[the study of doping limits (r²SCAN, against HSE06's band edges)] sodium zirconate in C2/c: upper limit of the Fermi level under n-type doping, measured down from the CBM = 0.38 eV
[the study of doping limits (r²SCAN, against HSE06's band edges)] CuCd2InS4 in I-4: upper limit of the Fermi level under n-type doping, measured down from the CBM = -0.10 eV, p-type pinning energy relative to the VBM = 0.51 eV
[the study of doping limits (r²SCAN, against HSE06's band edges)] ZnGaPS in R3m: upper limit of the Fermi level under n-type doping, measured down from the CBM = 0.71 eV
[the study of doping limits (r²SCAN+rVV10, against HSE06's band edges)] Cu2InAlSe2S2 in P1: upper limit of the Fermi level under n-type doping, measured down from the CBM = 0.50 eV, p-type pinning energy relative to the VBM = -0.18 eV, higher of the two doping limits, each measured into the gap from its band edge = 0.50 eV
[the study of doping limits (r²SCAN, against HSE06's band edges)] Cu2InBS4 in I-4: upper limit of the Fermi level under n-type doping, measured down from the CBM = 1.19 eV, p-type pinning energy relative to the VBM = -0.11 eV
[the study of doping limits (r²SCAN, against HSE06's band edges)] In6WO12 in R-3: upper limit of the Fermi level under n-type doping, measured down from the CBM = 0.02 eV, p-type pinning energy relative to the VBM = 2.08 eV, minimum of the electron and hole doping limits = 0.02 eV
[the study of doping limits (r²SCAN, against HSE06's band edges)] Ba7Sn(BO3)6 in R-3: upper limit of the Fermi level under n-type doping, measured down from the CBM = 1.62 eV, p-type pinning energy relative to the VBM = 1.42 eV
[the study of doping limits (r²SCAN, against HSE06's band edges)] Ba2Ga6O11 in Pnnm: upper limit of the Fermi level under n-type doping, measured down from the CBM = 0.02 eV, p-type pinning energy relative to the VBM = 1.07 eV
[the study of doping limits (r²SCAN+rVV10, against HSE06's band edges)] SrMg2N2 in P-3m1: upper limit of the Fermi level under n-type doping, measured down from the CBM = 0.11 eV, p-type pinning energy relative to the VBM = 0.32 eV, higher of the two doping limits, each measured into the gap from its band edge = 0.32 eV
[the study of doping limits (r²SCAN+rVV10, against HSE06's band edges)] MgHg2Se2S in Cmc21: upper limit of the Fermi level under n-type doping, measured down from the CBM = -0.45 eV, p-type pinning energy relative to the VBM = 0.22 eV, minimum of the electron and hole doping limits = -0.45 eV
[the study of doping limits (r²SCAN, against HSE06's band edges)] α-Al4SiC4: upper limit of the Fermi level under n-type doping, measured down from the CBM = 0.80 eV, p-type pinning energy relative to the VBM = 1.20 eV
[the study of doping limits (r²SCAN, against HSE06's band edges)] Zn2Ge2AsP3 in C2: upper limit of the Fermi level under n-type doping, measured down from the CBM = 0.48 eV, p-type pinning energy relative to the VBM = -0.20 eV
[the study of doping limits (r²SCAN, against HSE06's band edges)] CuCdGaSe3 in Cm: upper limit of the Fermi level under n-type doping, measured down from the CBM = -0.06 eV, p-type pinning energy relative to the VBM = -0.08 eV
[the study of doping limits (r²SCAN, against HSE06's band edges)] YAuO2 in P63/mmc: upper limit of the Fermi level under n-type doping, measured down from the CBM = 1.68 eV, p-type pinning energy relative to the VBM = -0.48 eV, minimum of the electron and hole doping limits = -0.48 eV
[the study of doping limits (r²SCAN, against HSE06's band edges)] MgTiN2 in R-3m: upper limit of the Fermi level under n-type doping, measured down from the CBM = -0.28 eV, p-type pinning energy relative to the VBM = 0.81 eV
[the study of doping limits (r²SCAN, against HSE06's band edges)] KBi2CuS4 in Cmc21: upper limit of the Fermi level under n-type doping, measured down from the CBM = 0.399 eV
[the study of doping limits (r²SCAN+rVV10, against HSE06's band edges)] ZrSnTe4 in Cmc21: upper limit of the Fermi level under n-type doping, measured down from the CBM = -0.067 eV, p-type pinning energy relative to the VBM = -0.73 eV
[the study of doping limits (r²SCAN, against HSE06's band edges)] tetragonal double perovskite Sr2GaSbO6: upper limit of the Fermi level under n-type doping, measured down from the CBM = -0.20 eV, p-type pinning energy relative to the VBM = 1.50 eV
[the study of doping limits (r²SCAN, against HSE06's band edges)] CdGa4As4S in R3m: upper limit of the Fermi level under n-type doping, measured down from the CBM = -0.18 eV, p-type pinning energy relative to the VBM = -0.22 eV
[the study of doping limits (r²SCAN+rVV10, against HSE06's band edges)] K3SiTe3 in C2/m: upper limit of the Fermi level under n-type doping, measured down from the CBM = 0.56 eV
[the study of doping limits (r²SCAN+rVV10, against HSE06's band edges)] Ge2As2Se5 in P-3m1: upper limit of the Fermi level under n-type doping, measured down from the CBM = 1.14 eV, p-type pinning energy relative to the VBM = 0.20 eV
[the study of doping limits (r²SCAN+rVV10, against HSE06's band edges)] Pb2TeSe in R-3m: upper limit of the Fermi level under n-type doping, measured down from the CBM = -0.09 eV, p-type pinning energy relative to the VBM = -0.26 eV
[the study of doping limits (r²SCAN, against HSE06's band edges)] Ba2HgS3 in Pnma: upper limit of the Fermi level under n-type doping, measured down from the CBM = 0.29 eV, p-type pinning energy relative to the VBM = 0.22 eV
[the study of doping limits (r²SCAN+rVV10, against HSE06's band edges)] SrAl2Te4 in I422: upper limit of the Fermi level under n-type doping, measured down from the CBM = 0.20 eV, p-type pinning energy relative to the VBM = 0.31 eV, minimum of the electron and hole doping limits = 0.20 eV